Calculations on gaseous BeBr2⁺ (doublet, cation of: beryllium dibromide) with ωB97X-D3(BJ) yield a zero-point vibrational energy (ZPVE) of 0.071 eV.
With r²SCAN, we obtain for the Zr(Ge) defect in α-quartz germanium(IV) oxide a QTAIM charge of the Zr atom with the defect in the +2 charge state of 2.66 e and a QTAIM charge of the Zr atom with the defect in the 0 charge state of 2.64 e.
With r²SCAN, we obtain for indium-doped 4H-SiC (P6_3mc) containing 1.0×10²¹ cm⁻³ of substitutional In_C (2.08% of that sublattice) (periodic array of neutral dopants, site beside 4 Si (hexagonal), at the undoped r2SCAN lattice, site symmetry 3m, no spin-orbit coupling) (remark: not checked against measurements; another form is close in energy, and other methods may prefer it) a calculated mean energy of the lowest minority-spin impurity band in the gap (above the valence band edge) of 1.29 eV, a calculated bottom of the lowest minority-spin impurity band in the gap (above the valence band edge) of 1.23 eV, a calculated top of the lowest minority-spin impurity band in the gap (above the valence band edge) of 1.32 eV, a lowest in-gap impurity-band occupancy (minority spin) of 100 %, a share on In of the lowest minority-spin impurity band in the gap of 30 % and a contribution of the neighbors of In to the lowest minority-spin impurity band in the gap of 26 %.
Calculations on the decomposition of adsorbed Al(CH₃CH(CH₂)CH₃)2F to adsorbed Al(CH₃CH(CH₂)CH₃)2 and adsorbed F on γ-TiAl(110) with Al termination with optB88-vdW//rev-vdW-DF2 (remark: the same calculation in rev-vdW-DF2 missed its lab check) yield a transition-state energy relative to the adsorbed reactant of 0.60 eV and an energy of the activated complex relative to the reactant in the gas phase of -1.17 eV.
Calculations on a surface Mo atom (bonded to 10 Mo; level with the surface's top heavy atom; one of 16 alike) of bare Mo(110) with PBEsol ΔSCF on r2SCAN+rVV10 geometries yield a BE(Mo 3d5/2) relative to the Fermi edge with single-line experimental calibration of 227.69 eV and a Mo 3d5/2 binding energy shift relative to the substrate peak of -0.21 eV.
With r2SCAN on r2SCAN+rVV10 geometries, we obtain for an F atom (bonded to Al and Ru of the surface) of adsorbed atomic F on bare RuAl(110) surface (coverage 1.00 per nm²) an atoms-in-molecules (AIM) charge on F in the ground state of -0.84 e, a QTAIM charge of F in the presence of the core hole, including the hole's charge of -0.12 e and a gain in QTAIM electron population of the adsorbate due to the core hole (exaggerates the charge transfer) of 0.28.
With LAK on r2SCAN geometries, we obtain for an O atom (bonded to 2 In and 1 Zn; to 3 In and 1 Zn without the defect; 3.32 Å from the defect) at an O vacancy (charge +2; the missing O was bonded to 3 In; nearest metals In at 2.2 Å, In at 2.9 Å, In at 3.0 Å, Zn at 3.1 Å and Ga at 3.6 Å) in a-InGaZnO (In:Ga:Zn = 2:1:2) (remark: such values missed their lab check; a learned potential made the glass) a ¹⁷O quadrupole coupling C_Q (eQV_zz/h) of -3.95 MHz.
With DD-PBE0 on r2SCAN+rVV10 geometries, we obtain for perovskite SrTiO₃ with 1 Mg_Ti and 2 Nb_Ti substitutions in 8 formula units (lowest arrangement found, stress-free, space group P1) (remark: not checked against measurements; its symmetry isn't settled) a calculated bandgap of 3.6 eV.
Calculations on a Ga atom (bonded to 4 O; 3.61 Å from the defect) at an O vacancy holding one H (charge +1; as H on metal; the missing O was bonded to 1 In, 1 Ga and 2 Zn; nearest metals Ga at 1.8 Å, Zn at 1.9 Å, In at 2.4 Å, Zn at 2.6 Å and Ga at 3.6 Å) in a-InGaZnO (In:Ga:Zn = 1:3:2) with LAK on r2SCAN geometries (remark: such values missed their lab check; a learned potential made the glass) yield a NQCC C_Q for Ga-71 of 28.0 MHz.
With HSE, we obtain for an O vacancy near the interface of amorphous Al2O3 on amorphous InGaZn4O7 (2.6 Å into the amorphous InGaZn4O7 from interface 2, total charge +1, reaction: H in the O vacancy → the vacancy + H on a nearby anion) (remark: one path at one site in one model; not checked against measurements) an energy barrier from the initial state to the transition state of 1.56 eV.
With RPBE at r2SCAN's lattice, we obtain for the B(Si)–Hᵢ pair in alpha-quartz silicon(IV) oxide (P3₂21, #154) (charge 0, C1 symmetry) a H-O bond distance at the defect site of 0.973 Å, a H...O separation between the hydrogen of the defect and the closest acceptor it points towards of 2.256 Å and a mean B–O distance (defect B to 3 O neighbours) of 1.384 Å.
With rev-vdW-DF2, we obtain for AbA/CaC/AbA-stacked 3-layer WS₂ (sites lettered from the bottom, anions in capitals) (remark: not checked against measurements) a valence band edge referenced to the upper vacuum level of -5.464 eV and an E_CBM w.r.t. the vacuum above the top surface of -4.245 eV.
Calculations on the reaction PC4H11O3* + PC4H10O3* → P2C8H19O5* + H2O* at a full inhibitor layer of butylphosphonic acid (bound by BuPO3H2 → PC4H10O3* + ½ H2; 5.7 per nm²) on bare Ru(0001) (1.57 nm² cell) with transition-state theory on optB88-vdW//r2SCAN+rVV10 (remark: r2SCAN+rVV10 missed its lab check on layers' densities and losses; a lower path may exist; other bonds change too) yield an Arrhenius activation energy E_a,f of the forward step, T = 250 °C of 1.57 eV, a log10 of the forward reaction rate constant in s⁻¹, T = 250 °C of -1.7 and a log10(r_fwd / s⁻¹) per site at 250 °C, reverse reaction neglected of -1.7.
With RPBE, we obtain for pseudomorphic Re/Rh(110) (remark: the same calculation in r2SCAN+rVV10 missed its lab check on wetting) a per-atom energy of deposited monolayer 1 relative to the unstrained bulk metal (negative if the film wets the substrate) of 0.55 eV, a ΔE per atom for adding monolayer 2 from unstrained bulk metal of 0.06 eV, a ΔE per atom for adding monolayer 3 from unstrained bulk metal of -0.03 eV, a Δγ = (E_ML/sub − E_sub − N E_bulk)/A of 0.84 J/m^2, an E_b per atom at 1 ML vs. free atoms (positive = bound) of 6.50 eV and an energy of the substrate-capped first monolayer relative to the uncapped overlayer, per film atom of -0.86 eV.
Calculations on the IrCl dissociation step (IrCl(a) → Ir(a) + Cl(a)) on Ir(111) with an existing silicon adlayer of 16.5 atoms/nm² (1.03 nm² cell) with RPBE//rev-vdW-DF2 (remark: the layer has a lower arrangement that the search missed; the saddle has no imaginary mode on a rigid slab; the surface itself rearranges; counts from the reactant's rearranged layer; the top may be too high, as its layer is in a higher form than the reactant's; the layer is metastable) yield a TS energy shift, covered minus clean surface, gas-referenced of -2.82 eV.
With transition-state theory on HSE06-D3(BJ)//r2SCAN+rVV10, we obtain for the reaction O-H* + Hf(NMe2)4 → O-Hf(NMe2)3* + HNMe2 (Hf(NMe2)4 = tetrakis(dimethylamido)hafnium) at a full inhibitor layer of trichloro(propyl)silane (bound by Si(nPr)Cl3 + H* → SiC3H7Cl2* + HCl; 2.5 per nm²) on a-HfO₂ (6.7 OH/nm²) (1.19 nm² cell, gas at 10 Pa) (remark: not checked against measurements; a higher saddle may lie on the way; a surface atom is drawn up, over an unknown barrier; an unconfirmed saddle; one patch of a glass that a learned potential made; other bonds change too; with estimated vibrations) a log10 of the rate constant of the reverse reaction in s⁻¹ at 250 °C of -0.6.